One impact of a neutral 35 eV Ar atom on rearranged a-Si3N4 + F + NH system (along the normal, straight-in line passing 1.77 Å from H (z = +0.7 Å) and 1.30 Å from N (z = 0), z from the top, slab at 0 K) was studied in r2SCAN molecular dynamics (remark: one trajectory, not a mean; a learned potential made the glass), where its final kinetic energy Ek of the atoms left behind after a 354 fs simulation equals 9.03 eV, its final ΔE_pot (t = 354 fs) equals 9.20 eV and its energy lost to the surrounding solid (modeled as damping) by the end of the simulation at 354 fs equals 14.78 eV. One impact of a neutral 5 eV Cl atom on bare TiN(100) (incident along the normal, on a line that passes 1.08 Å from N at the top and 1.12 Å from Ti 0.2 Å below the top, slab at 0 K) was studied in r2SCAN molecular dynamics (remark: an atom too slow to escape was removed all the same; one trajectory, not a mean), where its final kinetic energy Ek of the atoms left behind after a 249 fs simulation equals 2.28 eV, its final ΔE_pot (t = 249 fs) equals 2.21 eV and its energy lost to the surrounding solid (modeled as damping) by the end of the simulation at 249 fs equals 1.67 eV. Within r2SCAN molecular dynamics, one impact of a neutral 5 eV H atom on monolayer of WSe2 (incident along the normal, on a line that passes 0.51 Å from Se at the top and 1.48 Å from W 1.7 Å below the top, slab at 0 K) (remark: the error in the total energy is over a tenth of the energy lost; one trajectory, not a mean) is found to have a final kinetic energy Ek of the atoms left behind after a 95 fs simulation of 0.05 eV, a final ΔE_pot (t = 95 fs) of 0.08 eV and an energy lost to the surrounding solid (modeled as damping) by the end of the simulation at 95 fs of 0.00 eV.